TiCr2, (10-10) film, about 8 Å thick, with Fe for the outermost Cr; PBEsol; magnetic moment 0.1 μ_B/atom